plutonium oxide chloride (PuOCl) (P4/nmm, tetragonal) was studied in r2SCAN, where its maximum local spin moment equals 4.979 μB.
Within HSE06, HgSbTeI(010) (Cm, monoclinic) (8.5 Å thick) is found to have an ionization energy of 5.48 eV.
Within r²SCAN+SOC, a neutral missing fluorine atom (site 1 of 2) in CsAgF3 (Cmmm, orthorhombic) (supercell of 30 atoms) is found to have a mean density of states in a window of roughly ±0.4 eV centred on EF of 0.278 states/eV per atom.
Within r2SCAN, a neutral molybdenum-on-titanium antisite (next to 4 Mo, 6 Si and 2 Ti) in Ti2TaMoSi4 (Pmm2, orthorhombic) (supercell of 32 atoms) is found to have a mean density of states in a window of roughly ±0.4 eV centred on EF of 0.491 states/eV per atom.
KLi2LuSb2 (P-3m1) was studied in PBEsol (remark: without LO-TO splitting), where its maximum zone-center phonon frequency (no LO-TO splitting) equals 411 cm⁻¹.
CsHSe(11-20) (R3m, rhombohedral) (8.4 Å thick) was studied in r2SCAN, where its CBM depth below vacuum equals 1.37 eV.
Within PBEsol+D3(BJ), the (11-20) surface of BaPbF6 (R-3) (7.4 Å film) is found to have a CBM depth below vacuum of 5.81 eV.
Within rVV10, a neutral missing aluminum atom in SrAlNbO5 (C2/c, monoclinic) (supercell of 32 atoms) is found to have a net spin magnetic moment per cell of 1 μB and a maximum local spin moment of 0.549 μB.